| Formula | Symmetry | Functional | Result |
|---|---|---|---|
| tetragonal Sr₂ZnGe₂OS₆ | P-42₁m | a photodiode's simulation (drift-diffusion, with HSE06's gap and AMSET on r²SCAN's bands) | bandwidth-efficiency product 0.00 GHz; quantum efficiency η at λ = 355 nm 0.00 % |
| anticotunnite Cs₂Se | - | a photodiode's simulation (drift-diffusion, with HSE06's gap and AMSET on r²SCAN's bands) | bandwidth-efficiency product 0.00 GHz; quantum efficiency η at λ = 670 nm 0.00 % |
| monoclinic RbAgZrS₃ | P2₁/m | a photodiode's simulation (drift-diffusion, with HSE06's gap and carriers and r²SCAN+rVV10's spectrum) | bandwidth-efficiency product 0.00 GHz; quantum efficiency η at λ = 980 nm 0.00 % |
| monoclinic Tl₂CeCu₂S₄ | C2/m | a photodiode's simulation (drift-diffusion, with HSE06's gap and carriers and r²SCAN's spectrum) | bandwidth-efficiency product 0.00 GHz; quantum efficiency η at λ = 850 nm 0.00 % |
| Ba3B2N4 | P212121 | a photodiode's simulation (drift-diffusion, with HSE06's gap and AMSET on r²SCAN's bands) | bandwidth-efficiency product 0.00 GHz; quantum efficiency η at λ = 355 nm 0.00 % |
| monoclinic AlCl₃ | C2/m | a photodiode's simulation (drift-diffusion, with HSE06's gap and AMSET on r²SCAN's bands) | bandwidth-efficiency product 0.00 GHz; quantum efficiency η at λ = 193 nm 0.00 % |
| trigonal WSeS | P-3m1 | a photodiode's simulation (drift-diffusion, with HSE06's gap and carriers and r²SCAN+rVV10's spectrum) | bandwidth-efficiency product 0.00 GHz |
| Cu2MgO4 | I41/amd | a photodiode's simulation (drift-diffusion, with HSE06's gap and AMSET on r²SCAN+U's bands) | bandwidth-efficiency product 0.00 GHz; quantum efficiency η at λ = 670 nm 0.00 % |
| monoclinic Sm₂Si₂O₇ | P2₁/c | a photodiode's simulation (drift-diffusion, with HSE06's gap and AMSET on r²SCAN's bands) | bandwidth-efficiency product 0.00 GHz; quantum efficiency η at λ = 193 nm 0.00 % |
| Zn2GeS4 | I-42m | a photodiode's simulation (drift-diffusion, with HSE06's gap and AMSET on r²SCAN's bands) | bandwidth-efficiency product 0.00 GHz; quantum efficiency η at λ = 580 nm 0.00 % |
| rhombohedral Zn₃BeS₄ | R3m | a photodiode's simulation (drift-diffusion, with HSE06's gap and AMSET on r²SCAN's bands) | bandwidth-efficiency product 0.00 GHz; quantum efficiency η at λ = 355 nm 0.00 % |
| triclinic Bi₄O₇ | P-1 | a photodiode's simulation (drift-diffusion, with HSE06's gap and AMSET on r²SCAN's bands) | bandwidth-efficiency product 0.00 GHz; quantum efficiency η at λ = 580 nm 0.00 % |
| monoclinic La₂GaN₃ | C2/c | a photodiode's simulation (drift-diffusion, with HSE06's gap and carriers and r²SCAN's spectrum) | bandwidth-efficiency product 0.00 GHz |
| orthorhombic Sr₂Ga₂S₅ | Pbca | a photodiode's simulation (drift-diffusion, with HSE06's gap and AMSET on r²SCAN's bands) | bandwidth-efficiency product 0.00 GHz; quantum efficiency η at λ = 355 nm 0.00 % |
| orthorhombic Li₂C₂ | Immm | a photodiode's simulation (drift-diffusion, with HSE06's gap and AMSET on r²SCAN's bands) | bandwidth-efficiency product 0.00 GHz; quantum efficiency η at λ = 670 nm 0.00 % |
| tetragonal Ag₂BeGeSe₄ | I-4 | a photodiode's simulation (drift-diffusion, with HSE06's gap and carriers and r²SCAN's spectrum) | bandwidth-efficiency product 0.00 GHz |